Computed values

The band of the C-H stretch of CH3 bonded to N (the lower in wavenumber of 2 such; one mode per cell) at the reacting site after the step SiMe3(NMe2) → SiMe3* + NMe2* on clean InP(110) slab (1.5 nm² surface cell) was studied in r2SCAN+rVV10 (remark: the product may have lower forms), where its average bond length for the stretching mode equals 1.105 Å and its Cartesian harmonic force constant k coupling the two atoms along their bond equals 26.2 eV/Å².
Within r2SCAN+rVV10, Ca substitutional at the W site of freestanding single-layer 2H-WSe2 (remark: a lower bound, as the guest's own compounds aren't counted; not checked against measurements) is found to have an E_f (q = 0, W-rich, μ_Ca = μ(fcc Ca)) of 1.48 eV and an E_f (q = 0, Se-rich, μ_Ca = μ(fcc Ca)) of -0.14 eV.
Within B2GP-PLYP-D3(BJ)//ωB97X-D3(BJ), the gas-phase dissociation CoCp(C2Me2) → CoCp + MeC≡CMe (C2Me2: 2-butyne) (remark: not checked against measurements; a ground state's spin is unsure; spin-contaminated) is found to have a bond dissociation energy D_0 of 1.60 eV.
Within RPBE//r2SCAN+rVV10, the reaction O(g) → O(surface) on ZrN(100) slab, initially bare, with O surface coverage of 19.1 atoms per square nanometre (0.84 nm² supercell) (remark: not checked against measurements; a rebuilt layer, which a real surface needn't reach; the slab may be too thin) is found to have a mean energy of reaction for building up this coverage from zero of -5.93 eV.